{"formula": "SrMnSn2Br8", "sg": "P2/m", "xc": "r2SCAN+U+rVV10", "separation of the two highest valence bands in the VBM spin channel [eV]": 0.12}
{"formula": "Na3PaCl7", "sg": "Cm", "xc": "r2SCAN+rVV10", "separation of the two highest valence bands in the VBM spin channel [eV]": 2.21, "energy separation between the spin-up and spin-down valence-band maxima [eV]": 2.22}
{"formula": "LaCu2CmO4", "sg": "P-3m1", "xc": "r2SCAN meta-GGA", "separation of the two highest valence bands in the VBM spin channel [eV]": 0.00}
{"formula": "BaNi(SeO3)2", "sg": "Pnma", "xc": "r2SCAN+U", "separation of the two highest valence bands in the VBM spin channel [eV]": 0.00}
{"formula": "Tl3Nd2NpS6", "sg": "C2/m", "xc": "r2SCAN+rVV10", "separation of the two highest valence bands in the VBM spin channel [eV]": 0.00}
{"formula": "Na3Cd2OsO6", "sg": "C2/m", "xc": "r2SCAN meta-GGA", "separation of the two highest valence bands in the VBM spin channel [eV]": 0.09}
{"formula": "Li3Cr3GeO8", "sg": "R-3m", "xc": "r2SCAN+U", "separation of the two highest valence bands in the VBM spin channel [eV]": 0.04}
{"formula": "FeAlW2O8", "sg": "P-1", "xc": "r2SCAN+U", "separation of the two highest valence bands in the VBM spin channel [eV]": 0.00}
{"formula": "Y4CoSe3", "sg": "P2/c", "xc": "r2SCAN meta-GGA", "separation of the two highest valence bands in the VBM spin channel [eV]": 0.00}
{"formula": "SrCr2SnO6", "sg": "R3", "xc": "r2SCAN+U", "separation of the two highest valence bands in the VBM spin channel [eV]": 0.11}
{"formula": "Cr2S3", "sg": "P21/m", "xc": "r2SCAN meta-GGA", "separation of the two highest valence bands in the VBM spin channel [eV]": 0.02}
{"formula": "Tl3LaNp2S6", "sg": "C2/m", "xc": "r2SCAN+rVV10", "separation of the two highest valence bands in the VBM spin channel [eV]": 0.01}
{"formula": "Ba3CaFe2O9", "sg": "P63/mmc", "xc": "r2SCAN+U", "separation of the two highest valence bands in the VBM spin channel [eV]": 0.00}
{"formula": "MnZr(BO3)2", "sg": "R-3", "xc": "r2SCAN+U", "separation of the two highest valence bands in the VBM spin channel [eV]": 0.04}
{"formula": "SbP2O7", "sg": "P21", "xc": "r2SCAN meta-GGA", "separation of the two highest valence bands in the VBM spin channel [eV]": 2.61}
{"formula": "NaMgNpCl6", "sg": "P-31c", "xc": "r2SCAN+rVV10", "separation of the two highest valence bands in the VBM spin channel [eV]": 0.00, "energy separation between the spin-up and spin-down valence-band maxima [eV]": 2.47}
{"formula": "Na3PaPu2N6", "sg": "C2/m", "xc": "r2SCAN meta-GGA", "separation of the two highest valence bands in the VBM spin channel [eV]": 0.00}
{"formula": "Cs4Pa3PuS12", "sg": "Im-3m", "xc": "r2SCAN+rVV10", "separation of the two highest valence bands in the VBM spin channel [eV]": 0.00}
{"formula": "TlSr2YCu2O7", "sg": "P4/mmm", "xc": "r2SCAN meta-GGA", "separation of the two highest valence bands in the VBM spin channel [eV]": 0.00}
{"formula": "LiCuU2O2Se2", "sg": "P-4m2", "xc": "r2SCAN meta-GGA", "separation of the two highest valence bands in the VBM spin channel [eV]": 0.00}
{"formula": "CaEu2V2O8", "sg": "R-3m", "xc": "r2SCAN meta-GGA", "separation of the two highest valence bands in the VBM spin channel [eV]": 0.00}
{"formula": "Cu10Co4MnSn5S20", "sg": "I-4", "xc": "r2SCAN meta-GGA", "separation of the two highest valence bands in the VBM spin channel [eV]": 0.00}
{"formula": "PbGdCuSe3", "sg": "Cmcm", "xc": "r2SCAN+rVV10", "separation of the two highest valence bands in the VBM spin channel [eV]": 0.01}
{"formula": "Ba2NpTaO6", "sg": "C2/m", "xc": "r2SCAN meta-GGA", "separation of the two highest valence bands in the VBM spin channel [eV]": 0.05}
{"formula": "NiV2Se4", "sg": "P-3m1", "xc": "r2SCAN+rVV10", "separation of the two highest valence bands in the VBM spin channel [eV]": 0.00}
{"formula": "Ba3NdRu2O9", "sg": "P63/mmc", "xc": "r2SCAN meta-GGA", "separation of the two highest valence bands in the VBM spin channel [eV]": 0.00}
{"formula": "SrGdAgTe3", "sg": "Cmcm", "xc": "r2SCAN+rVV10", "separation of the two highest valence bands in the VBM spin channel [eV]": 0.00}
{"formula": "RbMnPS4", "sg": "I4/mcm", "xc": "r2SCAN+rVV10", "separation of the two highest valence bands in the VBM spin channel [eV]": 0.00}
{"formula": "C8H16CuN2O5", "sg": "Pmmn", "xc": "r2SCAN+rVV10", "separation of the two highest valence bands in the VBM spin channel [eV]": 0.00}
{"formula": "Bi2FeAlO6", "sg": "R3", "xc": "r2SCAN+U", "separation of the two highest valence bands in the VBM spin channel [eV]": 0.02}
{"formula": "UHBr2", "sg": "P63/mmc", "xc": "r2SCAN+rVV10", "separation of the two highest valence bands in the VBM spin channel [eV]": 0.00}
{"formula": "Gd2P3N7", "sg": "P-421m", "xc": "r2SCAN meta-GGA", "separation of the two highest valence bands in the VBM spin channel [eV]": 0.03}